According to r2SCAN, Ni8ZnGe2 in Immm has an avg. Bader vol. (Ni) of 11.4 Å³, an avg. Bader vol. (Zn) of 10.7 Å³ and an avg. Bader vol. (Ge) of 12.6 Å³.
At the r2SCAN level, BaO6PdPt in P312, trigonal shows an elastic stiffness C11 of 174 GPa, an elastic stiffness C12 of 98.4 GPa, an elastic stiffness C13 of 59.5 GPa, an elastic stiffness C33 of 107 GPa, an elastic stiffness C44 of 33.2 GPa and an elastic stiffness C15 of -13.3 GPa.
At the r2SCAN level, PrFeGe3 in I4mm shows an electron occupation of the 4p subshell per germanium atom of 2.7 and an occupied Ge 4p band center relative to the Fermi level of -3.22 eV.
At the r2SCAN level, K3Na2O6Tc in C2/m, monoclinic shows an avg. Bader vol. (K) of 17.8 Å³, an avg. Bader vol. (Na) of 8.2 Å³, an avg. Bader vol. (Tc) of 8.6 Å³ and an avg. Bader vol. (O) of 15.3 Å³.
At the r2SCAN level, Ba4O9Sb2 in P6_3/m, hexagonal shows a theoretical energy gap of 3.95 eV.
At the r2SCAN level, BaGeRuO5 in C2/c shows a cell volume per atom of 13.7 Å³ per atom.
According to r2SCAN, EuMgZn in P-62m, hexagonal has a formation energy from the elements of -0.22 eV per atom.
At the r²SCAN+rVV10 level, CsICl2 in R-3m shows an average partial charge on cesium by Bader partitioning of 0.89 e, an average partial charge on iodine by Bader partitioning of 0.28 e and an average partial charge on chlorine by Bader partitioning of -0.59 e.
At the r2SCAN level, Zr6CoAs2 in P-62m shows a CIE L* of 78, a colour parameter a* of -2, a CIE 1976 b* coordinate of 4 and a metric chroma C*ab of 4.
At the r2SCAN level, Al3MgNi in P2_1/m, monoclinic shows a real permittivity ε′ at 633 nm of -7.1 and an imaginary part of the relative permittivity at 633 nm of 27.
According to r2SCAN, CoPdRe6 in P-6m2, hexagonal has an average interband ε₂ between 800 and 2500 nm of 51.
At the r²SCAN+rVV10 level, mercuric bromoiodide in Cmc2_1, orthorhombic shows an elastic stiffness C11 of 12.1 GPa, an elastic stiffness C12 of 11.6 GPa, an elastic stiffness C13 of 7.9 GPa, an elastic stiffness C22 of 25.3 GPa, an elastic stiffness C23 of 6.3 GPa and an elastic stiffness C33 of 19.4 GPa.